formula  symmetry  case  method  remark  result
Pb4Cr  No. 229  -  DFT (LDA)  not the ground state  calculated electronic band gap 0.0 eV
ThLi2Rb2O4  No. 12  -  DFT-r2SCAN  doubtful  directionally averaged hole effective mass (harmonic mean) 3.805 m_e
Sc2ZnSeS3  No. 8  with the lattice vectors of ZnGa2SeS3  DFT-r2SCAN  -  frequency of the lowest Γ-point optical mode (negative values denote imaginary frequencies) 62.71 cm-1; average electronic part of the relative permittivity 6.127; direction-averaged n(0) 2.475
GaInPt5  No. 123  -  TM  -  E_f -0.4 eV atom⁻¹